Q: What does r²SCAN give for rhombohedral KAg2Be2F7 (space group R32)?
A: The formation enthalpy is -2.62 eV per atom.

Task: estimate the r²SCAN result for rhombohedral Th3Pt4 (space group R-3).
Answer: mean atoms-in-molecules (AIM) basin volume for Th 20.7 Å3 and mean atoms-in-molecules (AIM) basin volume for Pt 24.3 Å3

Q: What does r²SCAN+U give for SrUMoO6 (space group C2/c)?
A: The electron effective mass for density of states calculations is 33 mₑ, the electron effective density of states (Nc) at 300 K is 4.8e+21 cm^-3, the splitting between the lowest CB and the next like-spin CB is 0.00 eV, the mh is 5.6 mₑ, the valence-band density-of-states effective mass is 5.5 mₑ and the NV (300 K) is 3.2e+20 cm^-3.

Q: What does r²SCAN give for tetragonal Mg2IrAg (space group P4/mmm)?
A: The number of electrons in occupied 5d states per Ir atom is 8.7, the mean energy of the filled iridium 5d states measured from the Fermi level is -2.11 eV, the number of electrons in occupied 4d states per Ag atom is 9.9 and the mean energy of the filled silver 4d states measured from the Fermi level is -5.67 eV.

Q: What does r²SCAN give for cubic Laves phase GdRh2?
A: The modulus of rigidity (G) is 62.0 GPa, the tensile modulus is 165 GPa, the Poisson's ratio is 0.33, the ρ is 11.3 g/cm^3, the bulk modulus −V(∂P/∂V) is 163 GPa and the Ranganathan–Ostoja-Starzewski anisotropy index is 0.36.

Q: What does r²SCAN shifted to the HSE06 gap give for monoclinic SrRuO3 (space group Cm)?
A: The calculated offset of the absorption onset above the band gap is 0.11 eV, the photon energy at which the direct absorption coefficient reaches 10 μm⁻¹ is 1.29 eV, the direct contribution to the absorption coefficient at 589 nm is 43 per μm and the ideal solar cell efficiency for a 0.5 μm thick absorber with direct absorption only is 29.2 %.

Task: estimate the r²SCAN with spin–orbit coupling result for trigonal LaInTeO6 (space group P312).
Answer: spin splitting of the valence band 25 meV and SOC-induced conduction-band spin splitting 0.00 meV

Task: estimate the r²SCAN result for tetragonal Ag2HfF6 (space group P42/mnm).
Answer: energy above the convex hull 49 meV atom⁻¹, cohesive energy of the solid 4.70 eV per atom, ρ 5.62 g/cm^3 and formation energy per atom including spin-orbit coupling -2.760 eV per atom

Q: What does r²SCAN give for rhombohedral LiCd2IO6 (space group R-3)?
A: The number of electrons in occupied 4d states per Cd atom is 9.9, the centroid of the occupied Cd 4d PDOS (E_VBM = 0) is -6.34 eV, the number of electrons in occupied 5p states per I atom is 1.4, the centroid of the occupied I 5p PDOS (E_VBM = 0) is -6.03 eV, the number of electrons in occupied 2p states per O atom is 5.1 and the centroid of the occupied O 2p PDOS (E_VBM = 0) is -2.32 eV.

Task: estimate the r²SCAN result for monoclinic Ce2RhIr (space group P21/m).
Answer: product of resistivity and electron mean free path along the least favourable axis 14.0 ×10⁻¹⁶ Ω m²

Q: What does r²SCAN give for tetragonal Y3AuZn2 (space group P4/mmm)?
A: The mean imaginary part of the interband dielectric function from 800 to 2500 nm is 29.

Task: estimate the r²SCAN result for Remeika phase Nd3Ir4Sn13 (space group Pm-3n).
Answer: formation enthalpy -0.52 eV per atom